DFT results

Formula, Space group, Case, Functional, Remark, Defect formation enthalpy ΔHf [eV]
Co4HfY, F-43m, "neutral cobalt-on-hafnium antisite, supercell size: 24 atoms, reference: pure elements", PET-OMat-S (machine-learned potential), -, 1.14
BaGe4Rh6, P-6m2, "neutral nitrogen in an interstitial position, supercell size: 33 atoms, reference: pure elements", hybrid DFT (HSE06), doubtful: it includes the strain energy of another functional's geometry, 2.34
ordered RbCuS0.5Te0.5, Amm2, "neutral copper-on-tellurium antisite, supercell size: 36 atoms, reference: pure elements", DFT (r2SCAN), -, 4.26
GePtRh, F-43m, "neutral platinum vacancy, supercell size: 24 atoms, reference: pure elements", rev-vdW-DF2, doubtful: it includes the strain energy of another functional's geometry, 1.22
CdGeIn2N4, I-42m, "neutral germanium vacancy, supercell size: 32 atoms, reference: pure elements", PET-OMat-S (machine-learned potential), -, 8.68
ordered Hf0.75Zr0.25S0.5Se1.5, P1, "neutral selenium vacancy (site 4 of 4), supercell size: 36 atoms, reference: pure elements", DFT-LDA, doubtful: it includes the strain energy of another functional's geometry, 3.02
Ba4Sr5Ir, I4/mmm, "neutral Ba vacancy, 30-atom cell, from the pure elements", PET-MAD-S 1.6 (machine-learned potential), -, 0.85
B2Nb4SSn, P-6m2, "neutral sulfur vacancy, supercell size: 32 atoms, reference: pure elements", r²SCAN+D3(BJ), -, 4.27
CaPb4S5, I4/m, "neutral calcium-on-lead antisite, supercell size: 40 atoms, reference: pure elements", r²SCAN+rVV10+SOC, doubtful: it includes the strain energy of another functional's geometry, -3.70
BeCdSSe, P3m1, "neutral sulfur vacancy, supercell size: 36 atoms, reference: pure elements", DFT (PBEsol), -, 3.18
Ca5Ga2In, Fmmm, "neutral calcium vacancy (14-fold site), supercell size: 32 atoms, reference: pure elements", hybrid DFT (HSE06), doubtful: it includes the strain energy of another functional's geometry, 1.41
CN2NbTa2, Cm, "neutral tantalum vacancy (site 3 of 4), supercell size: 36 atoms, reference: pure elements", hybrid DFT (HSE06), doubtful: it includes the strain energy of another functional's geometry, 4.25